| compound | case | theory | remark | enthalpy of mixing from the two-dimensional end members MgCl2 and MgBr2 of the same structure type [meV per atom] |
|---|---|---|---|---|
| Br5ClMg3 | nanosheet | PBEsol | doubtful: the cell and its end members may not have kept one structure | 2.380 |